DFT results

| Compound | Space group | Theory | Shear modulus [GPa] | Young's modulus [GPa] | Poisson ratio | Density [g/cm³] | Hydrostatic bulk modulus [GPa] | Universal anisotropy index |
|---|---|---|---|---|---|---|---|---|
| tetragonal LaIr2GaGe | P4/nmm | r2SCAN | 47.4 | 129 | 0.36 | 11.8 | 155 | 0.23 |